Calculated properties

Calculations on the (001) surface plane of ordered Hf₀.₅Ti₀.₅O₂ in C2/c with r²SCAN yield a non-dissociative H₂O adsorption energy E_ads with the chosen functional of -0.81 eV.
Calculations on the (100) surface of Ga2SbAs in Pna21 with r2SCAN+rVV10 yield a non-dissociative H₂O adsorption energy E_ads with the chosen functional of -0.74 eV.
Calculations on the (101) surface plane of Nb₂O₅ in C2/c with r²SCAN yield a non-dissociative H₂O adsorption energy E_ads with the chosen functional of -1.02 eV.